Calculations on a surface Hf atom (bonded to 6 O, and to O of the adsorbate; 1.6 Å below the adsorbate-free surface's top heavy atom; one of 2 alike) beside intact adsorbed SiPh(OMe)3 on monoclinic HfO2(-111) hydroxylated to 2.3 bridged and 2.3 terminal OH groups/nm² (adsorbate coverage of 0.76 per nm²) with r²SCAN on r²SCAN+rVV10 geometries yield a Hf Bader charge (ground state) of 2.67 e, an atoms-in-molecules (AIM) charge on Hf with the core vacancy present and its charge counted of 2.82 e and a spread of initial-state Hf 4f7/2 binding-energy shifts over like sites (maximum minus minimum) of 0.12 eV.
Calculations on a Hf atom (bonded to 4 Br, and to 2 N of the surface) of intact adsorbed HfBr4 on amorphous Si3N4 with 4.3 NH2 and 4.3 NH per nm² (coverage 0.86 per nm²) with r²SCAN on r²SCAN+rVV10 geometries (remark: one small patch, and a learned potential made the glass; the surface is metastable, as it has a lower form; at best metastable, as a reacted form is lower; less sure, as electrons probably drifted into a level that the hole pulls down) yield an atoms-in-molecules (AIM) charge on Hf with the core vacancy present and its charge counted of 2.20 e and a Bader electrons gained by the adsorbate upon core-hole creation (overestimates the charge transfer) of 0.34.
Calculations on a Hf atom (in C12H15HfO; bonded to O and 10 C, and to O of the surface) of the adsorbed product of the step O-Hf(MeCp)2(OMe)* + H2O → O-Hf(MeCp)2(OH)* + MeOH (earlier: Hf(MeCp)2Me(OMe) binds at O-H and loses Me as CH4) on α-cristobalite SiO2(101) with 4.9 single silanols per nm² (coverage 0.61 per nm²) with r²SCAN on r²SCAN+rVV10 geometries (remark: the product may have lower forms) yield a Hf Bader charge (ground state) of 2.33 e, an atoms-in-molecules (AIM) charge on Hf with the core vacancy present and its charge counted of 2.28 e and a Bader electrons gained by the adsorbate upon core-hole creation (overestimates the charge transfer) of 0.19.
Calculations on a Hf atom (bonded to 7 O at 2.05 to 2.40 Å; 2.5 Å from the defect's centre; 3.5 Å into the amorphous HfO2 from the electrode's outer plane) at an O vacancy (2.1 Å into the amorphous HfO2 from the electrode's outer plane) in a stack of TiN(001)/amorphous HfO2/TiN(001) with an excess of 5.2 O atoms nm⁻² with r2SCAN (remark: one small model of the interface; the stack has a lower, rebuilt form) yield a Hf Bader charge (ground state) of 2.72 e and an electron accumulation on the atom upon its core ionization, counted over bands within approx. 1 eV of the Fermi level of 0.35.
With r²SCAN+rVV10, we obtain for single Hf atom on freestanding h-BN monolayer with a 21.8° tilt grain boundary of pentagon-heptagon (5-7) pairs containing B-B bonds (landing site for approach from below) a Bader effective charge of Hf, positive for electron loss of 0.69 e, a local magnetic moment on the Hf atom from Hirshfeld partitioning of 0.90 μ_B, a net spin moment of 2 μ_B, a closest Hf–N distance of 2.49 angstrom and a closest Hf–B distance of 2.55 angstrom.